First-principles data

| Formula | Symmetry | System | Method | Remark | Result |
|---|---|---|---|---|---|
| Re3Mn3In2C2 | P-4m2 | -4.5% biaxial strain parallel to (001), zero out-of-plane strain | DFT-PBE | not the ground state | N(E) within ~0.2 eV of EF 0.830 states/eV per atom; spin polarisation of the electronic states near the Fermi level -1.91 %; largest local spin magnetic moment μ_spin 1.813 μB |
| HfMo3N4 | C2/m | +2.4% uniaxial strain along [100] | MACE-MPA-0 (machine-learned potential) | - | V/N 10.7 A^3/atom |